Calculated properties

ordered In0.5Ga0.5N in Pmn2_1, under uniaxial strain of -1% in the [010] direction; DFT (PBE); longest Ga–X distance (X = first-shell neighbor) 2.026 Å; avg. transverse strain εT 0.300 %
Ga2S2Se in Imm2, biaxial ε∥ = +1.2%, (100) plane; DFT (PBE); longest Ga–X distance (X = first-shell neighbor) 2.376 Å; out-of-plane strain normal to (100) -0.206 %
Ga3AlN4 in Pm, -1.5% biaxial strain in the (001) plane; DFT (PBEsol); longest Ga–X distance (X = first-shell neighbor) 1.952 Å; out-of-plane strain normal to (001) 1.000 %
ordered TiGa0.25Al0.75 in Pmmm, biaxial ε∥ = +0.5%, (010) plane; DFT (PBE); longest Ga–X distance (X = first-shell neighbor) 2.839 Å; out-of-plane strain normal to (010) -0.346 %
GaSn in Imm2, biaxial ε∥ = +1%, (001) plane; DFT (PBE); longest Ga–X distance (X = first-shell neighbor) 3.309 Å; out-of-plane strain normal to (001) -0.999 %
ordered Ga0.75Al0.25As in Amm2; DFT (PBE); longest Ga–X distance (X = first-shell neighbor) 2.499 Å
Ni3Zn3GaSb in Amm2, biaxial ε∥ = -2.4%, (001) plane; DFT (PBEsol); longest Ga–X distance (X = first-shell neighbor) 3.036 Å; out-of-plane strain normal to (001) 4.058 %
CaGa4O7 in C2/c, under uniaxial strain of -1% in the [001] direction; DFT (PBE); longest Ga–X distance (X = first-shell neighbor) 1.910 Å; avg. transverse strain εT 0.289 %
GaAl2N3 in C222; r2SCAN meta-GGA; longest Ga–X distance (X = first-shell neighbor) 1.953 Å
CrGaF5 in Immm; DFT (PBEsol); longest Ga–X distance (X = first-shell neighbor) 1.905 Å
GaB2N2P in Cm, at 5 GPa; rev-vdW-DF2; longest Ga–X distance (X = first-shell neighbor) 1.835 Å; (V − V0)/V0 -9.257 %
ordered Ga0.5Al0.5P in Pmc2_1; DFT (PBE); longest Ga–X distance (X = first-shell neighbor) 2.394 Å
ordered CuIn0.75Ga0.25O2 in P2/m, at 12 GPa; DFT (PBEsol); longest Ga–X distance (X = first-shell neighbor) 2.011 Å; (V − V0)/V0 -7.485 %